Calculated properties

Task: estimate the r2SCAN+rVV10 result for hexagonal Ru(10-10)/trigonal Ag2BaS2(10-11).
Answer: shortest distance across 2.40 Å and interface dipole 2.09 eV

Q: What does HSE06 with r2SCAN's spin-orbit shift give for HfSSe on Mo0.75W0.25Se2?
A: The calculated lower sheet's gap is 1.78 eV and the calculated upper sheet's gap is 1.41 eV.

Q: What does r2SCAN+rVV10 give for Pbcn CaNb2O6(100) on P21 HfZrO4(102) [ferroelectric hafnia (210)]?
A: The work of separation is 1.82 J/m², the shortest distance across is 2.13 Å and the interface dipole is -3.67 eV.

Task: estimate the r2SCAN+rVV10 result for P6222 NbGe2(0001) on Ibam SiSe2(010).
Answer: shortest distance across 2.62 Å and interface dipole -0.0916 eV

Q: What does HSE06+SOC give for a SiGe (Ge content 75%)/SiGe (Ge content 40.625%) heterostructure, coherently strained to (001)-oriented Si0.71875Ge0.28125?
A: The electron barrier from the first layer into the second is -0.135 eV, the hole barrier from the first layer into the second is 0.358 eV, the calculated first layer's gap is 0.744 eV and the calculated second layer's gap is 0.967 eV.

Q: What does r2SCAN meta-GGA give for hafnium titanium nitride (Hf2Ti2N3) (space group C2/m, #12)?
A: The shear modulus is 138 GPa and the Young's modulus is 345 GPa.

Q: What does r2SCAN+rVV10 with HSE06 band edges give for hexagonal Co(10-10) on top of tetragonal PrOI(001) (remark: this method failed a lab check: a barrier's change between two metals on one substrate; 4f levels left out)?
A: The electron barrier is 1.05 eV and the hole barrier is 3.27 eV.

Q: What does r2SCAN+rVV10 give for trigonal Te(10-10)/orthorhombic RuSb2(010)?
A: The work of separation is 0.820 J/m², the shortest distance across is 2.60 Å and the interface dipole is -0.354 eV.

Q: What does r2SCAN+rVV10 with HSE06 band edges give for fcc Au(111) on top of orthorhombic Ca2SnO4(010) (remark: this method failed a lab check: a barrier's change between two metals on one substrate)?
A: The electron barrier is 1.43 eV and the hole barrier is 3.04 eV.

Task: estimate the r2SCAN+rVV10 with HSE06 band edges result for the cubic TiPtSn(110)/cubic BP(110) heterojunction.
Answer: valence offset (film less substrate) 0.113 eV and conduction offset (film less substrate) -0.631 eV

Q: What does r2SCAN+rVV10 with HSE06 band edges give for the orthorhombic PbBr2(001)/monoclinic Te2O5(100) heterojunction?
A: The valence offset (film less substrate) is 2.05 eV and the conduction offset (film less substrate) is 2.23 eV.

Task: estimate the r2SCAN+rVV10 with HSE06 band edges result for the monoclinic V2O5(001)/cubic Rb2Te(111) heterojunction.
Answer: valence offset (film less substrate) -2.34 eV and conduction offset (film less substrate) -2.02 eV

Task: estimate the r2SCAN meta-GGA result for intermetallic Zr5GaSn3 (space group P63/mcm, #193).
Answer: work of adhesion to Cu(001) by r2SCAN 2.41 J/m²

Q: What does r2SCAN+rVV10 with HSE06 band edges give for hexagonal NbSe2(0001) on top of tetragonal ZnP2(001) (remark: this method failed a lab check: a barrier's change between two metals on one substrate)?
A: The electron barrier is 1.28 eV and the hole barrier is 0.848 eV.

Q: What does r2SCAN+rVV10 give for rock-salt MgO(100)/tetragonal AuI(001)?
A: The work of separation is 0.326 J/m², the shortest distance across is 3.40 Å and the interface dipole is -0.189 eV.

Q: What does r2SCAN meta-GGA give for ErYAl2O6 (space group Pmc21)?
A: The work of adhesion to Al(001) by r2SCAN is 1.14 J/m², the energy of the interface with Al(001) by r2SCAN is 1.77 J/m² and the wetting ratio with Al(001) by r2SCAN is 0.53.

Q: What does r2SCAN+rVV10 give for hexagonal MnSb(10-10)/pyrite-type CuS2(110)?
A: The work of separation is 1.78 J/m², the shortest distance across is 2.24 Å and the contact potential is -0.790 eV.

Task: estimate the r2SCAN+rVV10 result for tetragonal V3B2(100)/monoclinic AlGa3N4(010) [wurtzite (11-20)].
Answer: shortest distance across 1.58 Å and interface dipole 0.199 eV

Q: What does r2SCAN+rVV10 with HSE06 band edges give for P4/mmm TaRu(111) on P-3m1 AgScSe2(10-10) (remark: this method failed a lab check: a barrier's change between two metals on one substrate)?
A: The electron barrier is 0.874 eV and the hole barrier is 0.477 eV.

Q: What does r2SCAN+rVV10 with HSE06 band edges give for the pyroxene-type BiGaO3(100)/monoclinic TaON(100) heterojunction, fit 2?
A: The valence offset (film less substrate) is -0.468 eV and the conduction offset (film less substrate) is -0.604 eV.

Task: estimate the r2SCAN+rVV10 result for cubic NdSe(100)/cubic Ir(100).
Answer: work of separation 3.11 J/m², shortest distance across 2.85 Å and contact potential -3.32 eV

Q: What does r2SCAN+rVV10 with HSE06 band edges give for the M-LiTa3O8(110)/tetragonal AlInAs2(100) [zincblende (110)] heterojunction, fit 2?
A: The valence offset (film less substrate) is -3.44 eV and the conduction offset (film less substrate) is 0.0656 eV.

Q: What does r2SCAN+rVV10 give for cubic Si(110)/cubic SiGe(110)?
A: The work of separation is 3.38 J/m², the shortest distance across is 2.36 Å and the interface dipole is 0.0408 eV.

Q: What does HSE06 with r2SCAN's spin-orbit shift give for MgCl2 on Sb2Te3?
A: The calculated lower sheet's gap is 0.718 eV and the calculated upper sheet's gap is 7.44 eV.